| Crystal | System | Functional | Remark | net GPC (Ir, 400 °C) [atoms/nm²] |
|---|---|---|---|---|
| thermal ALD of Ir on Ir(111) using Ir(CH2CHCH2)3 and O2 | doses: 10 Pa for 2 s then 100 Pa for 10 s, with 5 s purges | a mean-field microkinetic model on optB88-vdW//rev-vdW-DF2 (worse than guessing on published processes) | this model missed its lab check; the precursor already loosens a ligand as it lands; the model has no sink for the precursor's carbon, so any that stays limits growth; unlimited, CVD-like growth from an endless supply of gas, with solid C favoured; the outcome rests on a by-product's vapour pressure, which is very unsure | 0.47 |